First-principles data

Substitutional Pd on the Pt site at the 1/2⟨110⟩ 60° dislocation in Pt (space group #225) (Burgers vector 1/2⟨110⟩, line along ⟨110⟩, glide plane (111), one defect per 8.3 Å of line) was studied in PBEsol, where its d_NN(Pd) at the dislocation core equals 2.70 Å, its Löwdin Q(Pd), core site equals 0.16 e, its core-centre distance of the minimum-energy site equals 2.6 Å and its excess Voronoi volume of its most stable site in the clean dislocation core equals 7.4 %.